Task: estimate the PBEsol result for TaRhCoPt (space group No. 47) (+1% [001] uniaxial strain, lateral dimensions fixed).
Answer: average nearest-neighbor distance ⟨dNN⟩ 2.673 angstrom, shortest Ta–neighbor distance in the first coordination shell 2.673 angstrom and first-shell Ta bond distance (max.) 2.731 angstrom

Task: estimate the r²SCAN result for Ru3NiGa4 (space group No. 166) (with the lattice vectors of Ru3PtGa4).
Answer: average nearest-neighbor distance ⟨dNN⟩ 2.575 angstrom and mean distance d_avg of the 14 nearest atoms from the Ni site 2.766 angstrom

Q: What does r²SCAN give for K2GeBr6 (space group No. 87) (with the lattice vectors of K2GeCl6)?
A: The average nearest-neighbor distance ⟨dNN⟩ is 2.623 angstrom and the d_avg (Br site to first-shell neighbours) is 2.447 angstrom.

Q: What does r²SCAN give for CdCr2VO6 (space group R3) (+1% uniaxial strain along [11-20]) (remark: doubtful: the cells may differ in a second way, such as a distortion that only some of them made, so their differences needn't come from the stated change)?
A: The average nearest-neighbor distance ⟨dNN⟩ is 1.950 angstrom and the shortest O–neighbor distance in the first coordination shell is 1.835 angstrom.

Task: estimate the HSE06+D3 result for hcp Ar (space group No. 194) (remark: doubtful: two programs disagree under rVV10).
Answer: average nearest-neighbor distance ⟨dNN⟩ 3.918 angstrom, a-axis length 3.918 angstrom, cell length c 6.399 angstrom and minimum Ar–neighbor distance d_min 3.918 angstrom
Measurements on Ar (P63/mmc) find a = 3.76, c = 6.141 Å (hcp, below -189.40 C).

Q: What does PBEsol give for AgCu3Al3 (space group I4mm) (on the lattice of AgCu3In3)?
A: The average nearest-neighbor distance ⟨dNN⟩ is 2.731 angstrom and the d_avg (Al site to first-shell neighbours) is 2.963 angstrom.

Q: What does r²SCAN give for La4As2SbBi (space group No. 10) (+2.4% [100] uniaxial strain, lateral dimensions fixed)?
A: The average nearest-neighbor distance ⟨dNN⟩ is 3.177 angstrom, the shortest As–neighbor distance in the first coordination shell is 3.132 angstrom and the first-shell As bond distance (max.) is 3.198 angstrom.

Q: What does r²SCAN give for Ru2NiCuAl2 (space group No. 99) (+1% [100] uniaxial strain, lateral dimensions fixed)?
A: The average nearest-neighbor distance ⟨dNN⟩ is 2.535 angstrom, the shortest Ni–neighbor distance in the first coordination shell is 2.475 angstrom and the first-shell Ni bond distance (max.) is 2.988 angstrom.

Q: What does r²SCAN give for AuBiF6 (space group No. 225) (remark: doubtful)?
A: The average nearest-neighbor distance ⟨dNN⟩ is 2.145 angstrom and the mean distance d_avg of the 6 nearest atoms from the Bi site is 2.192 angstrom.

Task: estimate the r²SCAN result for V2Nb2Ge3 (space group No. 166) (with the lattice vectors of Ti2Nb2Ge3).
Answer: average nearest-neighbor distance ⟨dNN⟩ 2.595 angstrom and mean distance d_avg of the 6 nearest atoms from the V site 2.616 angstrom

Q: What does PBEsol give for a nanosheet of InF?
A: The average nearest-neighbor distance ⟨dNN⟩ is 2.318 angstrom, the vertical height h between the lowest and highest atoms is 3.143 angstrom, the a-axis length is 4.597 angstrom, the b-axis lattice constant is 5.633 angstrom and the mean distance d_avg of the 5 nearest atoms from the In site is 2.664 angstrom.

Q: What does PBEsol give for Ti2MnNi2CoAl2 (space group No. 115) (with the lattice vectors of Ti2MnRh2CoAl2)?
A: The average nearest-neighbor distance ⟨dNN⟩ is 2.561 angstrom and the mean distance d_avg of the 8 nearest atoms from the Ni site is 2.561 angstrom.

Task: estimate the r²SCAN result for Ga3AlBSb5 (space group R3m) (+3% biaxial strain in the (0001) plane, other dimensions held).
Answer: average nearest-neighbor distance ⟨dNN⟩ 2.593 angstrom, shortest Ga–neighbor distance in the first coordination shell 2.671 angstrom and first-shell Ga bond distance (max.) 2.674 angstrom

Q: What does HSE06+D3 give for ZrSe3 (space group No. 11) (shear strain of +0.75% between the [010] and [100] directions)?
A: The average nearest-neighbor distance ⟨dNN⟩ is 2.529 angstrom, the shortest Zr–neighbor distance in the first coordination shell is 2.723 angstrom and the first-shell Zr bond distance (max.) is 2.871 angstrom.

Q: What does r²SCAN give for Sr4Al2C (space group I41/amd) (on the lattice of Sr4In2C)?
A: The average nearest-neighbor distance ⟨dNN⟩ is 2.803 angstrom and the mean distance d_avg of the 12 nearest atoms from the Al site is 3.728 angstrom.

Task: estimate the r²SCAN result for Rb2Al2PbSn (space group P4mm) (+4.5% shear strain between [110] and [001]).
Answer: average nearest-neighbor distance ⟨dNN⟩ 3.103 angstrom, shortest Al–neighbor distance in the first coordination shell 2.847 angstrom and first-shell Al bond distance (max.) 2.922 angstrom

Q: What does PBEsol give for MgK2SiTeSe3 (space group No. 8) (with the lattice vectors of MgTl2SiTeSe3)?
A: The average nearest-neighbor distance ⟨dNN⟩ is 2.610 angstrom and the mean distance d_avg of the 14 nearest atoms from the K site is 3.593 angstrom.

Q: What does r²SCAN give for Tl2CuCl2Br2 (space group No. 139) (+2% (110) biaxial strain, out-of-plane dimension fixed)?
A: The average nearest-neighbor distance ⟨dNN⟩ is 2.739 angstrom, the shortest Cu–neighbor distance in the first coordination shell is 2.454 angstrom and the first-shell Cu bond distance (max.) is 2.568 angstrom.

Task: estimate the r²SCAN result for RhSn2 (space group No. 62) (shear strain of +3.6% between the [001] and [100] directions).
Answer: average nearest-neighbor distance ⟨dNN⟩ 2.732 angstrom, shortest Sn–neighbor distance in the first coordination shell 2.710 angstrom and first-shell Sn bond distance (max.) 3.613 angstrom

Q: What does r²SCAN+D3(BJ) give for HfSnSe2Te2 (space group Cm) (on the lattice of HfTiSe2Te2)?
A: The average nearest-neighbor distance ⟨dNN⟩ is 2.713 angstrom and the mean distance d_avg of the 6 nearest atoms from the Sn site is 2.800 angstrom.

Task: estimate the r²SCAN+D3(BJ) result for HfTiSSe3 (space group Pm) (+3% shear strain between [010] and [100]).
Answer: average nearest-neighbor distance ⟨dNN⟩ 2.518 angstrom, shortest Se–neighbor distance in the first coordination shell 2.562 angstrom and first-shell Se bond distance (max.) 2.651 angstrom

Q: What does r²SCAN give for MoCuAl2 (space group No. 123) (+2.4% (100) biaxial strain, out-of-plane dimension fixed)?
A: The average nearest-neighbor distance ⟨dNN⟩ is 2.681 angstrom, the shortest Mo–neighbor distance in the first coordination shell is 2.681 angstrom and the first-shell Mo bond distance (max.) is 2.850 angstrom.

Task: estimate the r²SCAN result for Ba2CdSe3 (space group No. 62) (with the lattice vectors of Ba2CdS3).
Answer: average nearest-neighbor distance ⟨dNN⟩ 2.804 angstrom and d_avg (Se site to first-shell neighbours) 2.612 angstrom

Q: What does r²SCAN give for Co2TaAl (space group No. 123) (with the lattice vectors of Ti2TaAl)?
A: The average nearest-neighbor distance ⟨dNN⟩ is 2.774 angstrom and the mean distance d_avg of the 14 nearest atoms from the Co site is 2.989 angstrom.